- CuPt₅ (P4/mmm, #123): r²SCAN ΔE_f 0.0 eV/atom
- SrSnS3 (Cmcm): HLE17 effective mass of electrons 0.18 m0
- CSe (Pnma, #62): HSE06+D3 (remark: doubtful) hole effective mass m_h* harmonically averaged over directions 5.598 m0
- Mg₂P₂Sr (I4/mmm, #139), keeping the BaMg₂P₂ lattice: LDA calculated band-gap energy 0.7 eV
- Au₂InPd (P3m1, #156), -0.75% strain applied along the [112̄0] axis: LDA density of electronic states g(E) within roughly 0.2 eV on either side of the Fermi level 0.381 states/eV per atom, mean magnitude of the group velocity on the Fermi surface 7.236 10⁵ m/s
- Al₄CoCu₄Ni (Cm, #8), under 4.5 GPa pressure: LDA cell volume per atom 12 Å3/atom
- MoNb₂P₅Ta₂ (P6̄m2, #187), P6̄m2 ordering, 20% unlike pairs: GGA-PBEsol density of electronic states g(E) within roughly 0.4 eV on either side of the Fermi level 0.298 states/eV per atom, energy relative to the P6̄m2 ordering with 13% unlike pairs -3.446 meV per atom
- CaEuFe₄Si₄ (Cmmm, #65), -2% (010) biaxial strain: r²SCAN (remark: doubtful) strain-induced change in total energy 7.863 meV per atom, average in-plane stress (tensile positive) -4.199 GPa